Simulation summary

formula, space group, system, method, remark, result
orthorhombic Al6Fe5, Immm, "(001) slab, 17.7 Å thick", DFT-PBEsol, -, mean nearest-neighbour distance 2.421 angstrom; separation of the film's two opposite outermost atomic planes 15.96 angstrom; shortest interatomic distance d_min 2.368 angstrom
tetragonal FePt2V, P4/mmm, "neutral vanadium vacancy, 32-atom cell, chemical potentials of the pure elements", SOGGA, doubtful: it includes the strain energy of another functional's geometry, formation energy 2.2 eV